Relaxed structures from a DFT study of Mo at the Σ3 (111)[1-10] symmetric tilt grain boundary in bcc W

They can include metastable forms and reference structures, such as a clean host or a free molecule. Learned potentials proposed many of the starting structures, and made any amorphous part.

A bicrystal and its third vector (MoW119), relaxed in r2SCAN:
120
Lattice="8.9633 0 -0.0009 4.4816 7.7624 -0.0004 -0.0029 0.0002 28.1718" pbc="T T T"
W 2.241 3.878 0
W 6.722 3.878 0
W 4.482 7.759 0
W 8.963 7.759 -0.001
W 4.482 2.584 1.244
W 8.963 2.584 1.244
W 6.723 6.465 1.244
W 11.204 6.465 1.244
W 2.241 1.29 2.004
W 6.722 1.29 2.004
W 4.482 5.171 2.004
W 8.963 5.171 2.003
W 2.241 3.878 2.901
W 6.723 3.878 2.901
W 4.482 7.759 2.901
W 8.963 7.759 2.901
W 4.482 2.584 3.865
W 8.963 2.584 3.864
W 6.723 6.465 3.864
W 11.204 6.465 3.864
W 2.241 1.29 4.748
W 6.723 1.29 4.748
W 4.482 5.171 4.748
W 8.963 5.171 4.749
W 2.24 3.878 5.661
W 6.723 3.878 5.661
W 4.482 7.759 5.66
W 8.963 7.758 5.66
W 4.482 2.584 6.592
W 8.963 2.584 6.592
W 6.723 6.465 6.592
W 11.204 6.465 6.592
W 2.242 1.29 7.496
W 6.722 1.29 7.496
W 4.482 5.171 7.496
W 8.963 5.171 7.496
W 2.241 3.877 8.428
W 6.722 3.877 8.428
W 4.482 7.759 8.426
W 8.963 7.759 8.427
W 4.482 2.584 9.34
W 8.963 2.584 9.339
W 6.722 6.465 9.339
W 11.204 6.465 9.339
W 2.242 1.291 10.221
W 6.722 1.291 10.221
W 4.482 5.17 10.221
W 8.963 5.171 10.224
W 2.241 3.878 11.188
W 6.723 3.878 11.188
W 4.482 7.759 11.186
W 8.963 7.758 11.187
Mo 4.481 2.584 12.085
W 8.963 2.582 12.084
W 6.721 6.466 12.084
W 11.205 6.466 12.084
W 2.247 1.293 12.836
W 6.717 1.293 12.836
W 4.482 5.165 12.836
W 8.963 5.171 12.845
W 6.726 3.881 14.086
W 11.195 3.881 14.086
W 4.479 7.759 14.089
W 8.96 7.752 14.086
W 2.232 1.289 15.323
W 6.719 1.289 15.323
W 4.476 5.175 15.323
W 8.957 5.172 15.332
W 4.476 2.584 16.077
W 8.958 2.583 16.089
W 6.716 6.466 16.09
W 11.199 6.466 16.09
W 2.236 3.877 16.985
W 6.715 3.877 16.985
W 8.957 7.761 16.985
W 13.439 7.759 16.986
W 2.236 1.291 17.946
W 6.716 1.291 17.946
W 4.476 5.17 17.946
W 8.957 5.172 17.951
W 4.476 2.584 18.834
W 8.957 2.584 18.833
W 6.717 6.465 18.833
W 11.198 6.465 18.833
W 6.716 3.878 19.744
W 11.198 3.878 19.743
W 8.957 7.76 19.744
W 13.439 7.759 19.743
W 2.235 1.29 20.676
W 6.717 1.29 20.676
W 4.476 5.172 20.676
W 8.957 5.172 20.676
W 4.476 2.584 21.579
W 8.957 2.584 21.579
W 6.716 6.465 21.579
W 11.198 6.465 21.579
W 6.716 3.878 22.511
W 11.198 3.878 22.51
W 8.957 7.759 22.51
W 13.439 7.759 22.51
W 2.235 1.29 23.422
W 6.717 1.29 23.422
W 4.476 5.172 23.422
W 8.957 5.172 23.422
W 4.476 2.584 24.307
W 8.957 2.584 24.307
W 6.717 6.465 24.307
W 11.198 6.465 24.307
W 6.717 3.878 25.27
W 11.198 3.878 25.269
W 8.957 7.759 25.269
W 13.439 7.759 25.269
W 2.235 1.291 26.169
W 6.717 1.291 26.168
W 4.476 5.172 26.169
W 8.957 5.172 26.168
W 4.476 2.584 26.927
W 8.957 2.585 26.927
W 6.717 6.465 26.927
W 11.198 6.465 26.927

A bicrystal and its third vector (MoW59), relaxed in r2SCAN:
60
Lattice="4.4816 0 -0.0016 0 7.7624 0.0025 -0.0101 0.0089 28.1635" pbc="T T T"
W 0.001 0 0.001
W 2.242 3.881 0.002
W 0 2.594 1.246
W 2.24 6.474 1.246
W 2.24 1.299 2.004
W -0.001 5.18 2.006
W -0.001 0.006 2.901
W 2.24 3.887 2.902
W -0.001 2.593 3.867
W 2.24 6.474 3.866
W 2.24 1.299 4.747
W -0.001 5.181 4.75
W -0.001 0.005 5.66
W 2.24 3.887 5.661
W -0.001 2.593 6.593
W 2.24 6.474 6.593
W 2.24 1.3 7.495
W -0.001 5.18 7.497
W -0.001 0.006 8.426
W 2.24 3.886 8.428
W -0.001 2.593 9.341
W 2.24 6.474 9.34
W 2.239 1.3 10.219
W -0.001 5.18 10.223
W -0.001 0.006 11.188
W 2.239 3.887 11.19
Mo -0.002 2.592 12.087
W 2.239 6.476 12.084
W 2.239 1.305 12.829
W -0.001 5.175 12.838
W 2.232 3.897 14.085
W 4.472 7.764 14.087
W 2.224 1.302 15.314
W 4.465 5.188 15.322
W 4.465 2.597 16.074
W 2.225 6.48 16.087
W 4.465 0.012 16.98
W 2.224 3.891 16.98
W 2.224 1.306 17.939
W 4.465 5.185 17.943
W 4.465 2.599 18.828
W 2.224 6.48 18.829
W 4.465 0.012 19.736
W 2.224 3.892 19.738
W 2.224 1.305 20.67
W 4.465 5.187 20.67
W 4.465 2.599 21.573
W 2.224 6.481 21.575
W 4.465 0.012 22.503
W 2.224 3.893 22.505
W 2.224 1.306 23.415
W 4.465 5.187 23.416
W 4.465 2.6 24.301
W 2.224 6.481 24.303
W 4.465 0.012 25.262
W 2.224 3.893 25.264
W 2.224 1.306 26.163
W 4.465 5.187 26.163
W 4.465 2.599 26.92
W 2.224 6.481 26.922

A bicrystal and its third vector (MoW29), relaxed in r2SCAN:
30
Lattice="4.4816 0 -0.0024 2.2408 3.8812 0.0002 -0.0149 0.0097 28.1527" pbc="T T T"
W 2.241 3.88 0.002
W 4.471 2.592 1.245
W 2.231 1.298 2.006
W 4.471 0.005 2.899
W 4.472 2.592 3.867
W 2.231 1.298 4.748
W 4.472 0.005 5.66
W 4.472 2.592 6.591
W 2.231 1.298 7.497
W 4.471 0.005 8.425
W 4.471 2.592 9.341
W 2.23 1.299 10.218
W 4.471 0.005 11.19
Mo 4.47 2.593 12.084
W 2.229 1.299 12.823
W 4.466 0.009 14.082
W 2.222 1.306 15.305
W 4.463 2.599 16.07
W 4.462 0.012 16.971
W 2.221 1.306 17.932
W 4.462 2.6 18.82
W 4.462 0.013 19.727
W 2.221 1.306 20.661
W 4.461 2.6 21.563
W 4.462 0.013 22.493
W 2.22 1.306 23.406
W 4.461 2.6 24.292
W 4.462 0.012 25.253
W 2.221 1.307 26.155
W 4.462 2.6 26.911
